DFT results

* rhombohedral V2PdC in R3m: DFT (r2SCAN) theoretical bandgap energy 0.00 eV
* Ca3Ti2O7 in I4/mmm: SevenNet-0+D3(BJ) (machine-learned potential) E_form -3.21 eV per atom [lab value: Ca3Ti2O7 (Cmc21): formation enthalpy -3999.1 kJ/mol (298 K)]
* monoclinic Ga4SnO8 in C2/m: B3LYP theoretical bandgap energy 4.32 eV
* CoIr3Sb4Te4 in R3: hybrid DFT (HSE06) V/N 21.5 Å³/atom
* orthorhombic ordered Sn0.5Si0.25Ge0.25 in Imm2: PET-MAD-S 1.6 (machine-learned potential) V/N 28.1 Å³/atom
* tetragonal TiRhPtAl in I-4m2, in the unit cell of TiCoPtAl: hybrid DFT (HSE06) lowest optical phonon frequency at Γ (imaginary shown as negative) 114.1 cm^-1
* orthorhombic ordered CsMg0.5Zn0.5AgSe2 in C222: DFT (LDA) V/N 27.4 Å³/atom
* orthorhombic LiRhF4 in Cmmm, +2.4% uniaxial deformation along [010]: DFT (LDA) V/N 10.6 Å³/atom